Computed values

With WC, we obtain for SnVS4 (P-6m2) a calculated bandgap of 0.0 eV.